DFT results

We ran r²SCAN on a Ga atom (bonded to 4 O; 3.00 Å from the defect) at an O vacancy holding one H (charge +1; as H on metal; the missing O was bonded to 4 Zn; nearest metals Zn at 1.8 Å, Zn at 2.0 Å, Zn at 2.5 Å, Zn at 3.0 Å and Ga at 3.0 Å) in amorphous Ga-Zn oxide (Ga:Zn = 1:2) (remark: not checked against measurements; a learned potential made the glass; without the cell's charged background, about 0.2 eV higher per unit of positive charge; with the core hole its sign may differ) and found that its initial-state ΔBE(Ga 1s) vs. the Ga mean in the defect-free film is -0.47 eV and its change in the atom's initial-state Ga 1s binding energy on introducing the defect is -0.22 eV.
We ran rev-vdW-DF2 on the elementary step CH$_{3}$N(CH$_{2}$)CH$_{3}$* → N(CH$_{3}$)$_{2}$* + CH$_{2}$* on Al-terminated γ-phase TiAl(110) (remark: this method missed its lab check) and found that its activation energy from the adsorbed reactant is 0.79 eV.